Simulation summary

Formula; Case; Functional; Remark; Average effective coordination number of Gd; Average Gd–ligand distance in the first coordination shell [Å]; Average Bader charge on the gadolinium atoms [e]; Gd–Gd NN distance [Å]; min. V_O–Gd spacing [Å]; Mean per-bond change in bond vector at large distances from the dopants [Å]
slab model of the monoclinic Hf0.5Zr0.5O2 (001) surface (P21/c, free-standing, 6 cation layers); Hf and Zr in alternate planes, 2×1 cell, bare, doped with 2 Gd for Hf and 1 O vacancy per 53 Å² cell, dopants in the second cation layer at the face with the lower vacuum level before doping; r²SCAN+rVV10; "not checked against measurements; includes a lasting rearrangement of the host"; 5.9; 2.281; 2.10; 3.64; 1.86; 0.07
substrate-free ZrO2 film with a thickness of 6 cation layers, cut parallel to the (001) plane of the polar Pca21 crystal; polar axis c, 1×2 cell, with 2 × (OH⁻ added on the positive face and H⁺ added on the negative face), doped with 2 Gd for Zr and 1 O vacancy per 53 Å² cell, dopants in the outermost cation layer at the polarization's negative face; r²SCAN+rVV10; "not checked against measurements; includes a lasting rearrangement of the host"; 5.35; 2.274; 2.12; 3.50; 2.24; 0.01